Simulation summary

Calculations on the tin–vacancy complex (SnIn–VIn) in c-indium oxide (charge -1, spin 1/2, on the In site with 6 O at a mean 2.18 Å and the In site with 6 O at a mean 2.19 Å, about C1 symmetry, nucleus: In with 6 O at 2.08 to 2.28 Å, 2.28 Å from the atom with the most spin) with PBEsol on HSE06 geometries (remark: this charge is never the stable one) yield a CQ(¹¹⁵In) of -102 MHz and a N↑ − N↓ in the atom's Voronoi cell of -0.006 electrons.
With r2SCAN with half a core hole, we obtain for an O atom (neighbours Ga at 1.89 Å (which has 6 O), In at 2.11 Å (5 O), In at 2.26 Å (4 O); 2.88 Å from the defect) at an O vacancy (charge 0; the missing O was bonded to 2 In and 1 Ga; nearest metals Ga at 1.7 Å, In at 1.9 Å, In at 2.7 Å, In at 3.5 Å and In at 3.6 Å) in am-InGaZnO4 (smeared by 1 eV, energy axis anchored to the peak position measured for ZnO) (remark: not checked against measurements; a learned potential made the glass) an O K-edge absorption cross section at the 1st of 4 peaks of 0.51 Mb, a peak absorption cross section at the oxygen K edge (2nd peak out of 4) of 1.14 Mb, an O K-edge NEXAFS cross section at the 3rd of 4 maxima of 0.87 Mb and an O K-edge XAS intensity at the top of peak 4 of 4 (as a cross section) of 0.87 Mb.
Calculations on the elementary step HCl* → Cl* + H* on I/Rh(111) (I precoverage 6.0 nm⁻²) (cell cross-section 1.01 nm^2) with rev-vdW-DF2 (remark: not checked against measurements) yield a ΔE of reaction with adsorbates at infinite separation of -0.64 eV.
With DFT (r2SCAN), we obtain for volume diffusion of hydrogen in ruthenium (remark: this method missed its lab check) a migration barrier of the interstitial H of 0.52 eV.
With r2SCAN+rVV10, we obtain for the reaction MoCl5 → MoCl4* + Cl* at a full inhibitor layer of butanethiol (bound by BuSH + OH* → C4H9S* + H2O; 4.1 per nm²), less one molecule per cell, on a-MoO3 surface (4.1 OH nm⁻²) representing the native oxide of molybdenum (simulation cell cross-section 1.46 nm²) (remark: not checked against measurements; a structure isn't fully relaxed; from a constrained structure, not a true saddle; may be too low, as electrons probably enter the slab's coarsely sampled conduction band; one patch of a glass that a learned potential made) a ΔETS (vs. separated reactants) of -0.06 eV, an ETS − EIS, with the adsorbed state as initial state (IS) of 0.82 eV and a TS energy on the inhibited surface relative to that on the uninhibited surface, each at its best site of 0.72 eV.
Calculations on the etch step (*O)Si(CH3)3 + HF(g) → *OH + SiF(CH3)3(g) (HF breaking the last Si-O back bond) on hydroxylated α-cristobalite SiO2(101) (4.9 OH/nm², single silanols) (supercell cross-section 1.63 nm²) with HSE06-D3(BJ)//r2SCAN+rVV10 with a CCSD(T) cluster correction (remark: not checked against measurements) yield an energy change on adsorption of the intact reactant (negative if bound) of -0.59 eV, a net energy change from isolated reactants to isolated products of 0.00 eV, a final-state energy relative to the separated reactants (products still adsorbed) of -0.59 eV and an energy required to desorb the volatile reaction product of 0.59 eV.
Calculations on Al-doped Si3Ge (P-4m2, 2.08% of Ge sites substituted, 2.5×10²⁰ cm⁻³) (ordered alloy, periodic dopants in charge state q = 0, undoped lattice parameters from r2SCAN, w/o SOC) with LAK on r2SCAN geometries (remark: the same calculation in HSE06 missed its lab check) yield a c-axis optical mass m*_opt (undoped host, rigid bands, same hole concentration) of 0.330 mₑ and an optical mass m*_opt normal to c (undoped host, rigid bands, same hole concentration) of 0.332 mₑ.
With LC-ωPBE-D3(BJ)/SMD//B3LYP-D4, we obtain for the NH3-promoted aqueous-phase hydrolysis of the In-P linkage in the In(OH)2(H2O)-PH2 cluster representing InP (hydrolysis reaction, 3 additional explicit waters, etchant concentration 1 mol/L) (remark: this method missed its lab check; in ωB97M-V/SMD it lies below a neighboring minimum, so is no barrier from that side; includes the metal's uptake of water; the metal may hold too few waters) a ΔG_TS2 relative to the free reactants (In-P breaking, T = 25 °C) of 17.2 kJ mol⁻¹.
With DFT (r2SCAN), we obtain for the platinum–hydrogen complex (Pt_Si–H_i) in diamond cubic silicon [Fd-3m] (total magnetic moment 0 μB for q = +1 and 1 μB for q = 0) (remark: other motions may carry the capture; such barriers missed their lab check, and real ones can be far lower) a Marcus barrier for hole capture in charge state 0 of 0.01 eV.
With DFT (r2SCAN), we obtain for a substitutional cobalt impurity at the aluminum site (CoAl) in alpha-alumina (charge state 0) (remark: such values missed their lab check) an O 1s BE(defective) − BE(pristine), initial state only, 3-atom mean for the lower-valued of 2 kinds of site at 1.9 Å from the defect centre of 0.15 eV, an oxygen 1s initial-state chemical shift in binding energy, referenced to the perfect lattice and averaged over the 3 atoms in the higher-valued of 2 distinct sets lying 1.9 Å from the centre of the defect of 0.46 eV and an initial-state O 1s core-level shift (CLS) in binding energy vs. pristine bulk, mean over 3 atoms 3.2 Å from the defect centre of -0.03 eV.
With DFT (r2SCAN), we obtain for a free-standing 2.41 nm thick (100) film of CoSi [P213] (44 atomic layers, both faces Co/Si-terminated and cut 0.87 Å above the next Co/Si layer) (remark: this method missed its lab check on elements' work functions; magnetic here, unlike the bulk, perhaps spuriously) a workfunction ϕ of 4.52 eV.
With r2SCAN on HSE06 geometries, we obtain for a carbon–silicon divacancy (VC–VSi) in 3C-silicon carbide [F-43m] (3C polytype, charge 0, spin 1, about C3v symmetry, nucleus: C with 4 Si at 1.88 to 1.91 Å, 2.98 Å from the atom with the most spin, mean of 3 alike) a N↑ − N↓ in the atom's Voronoi cell of 0.025 electrons.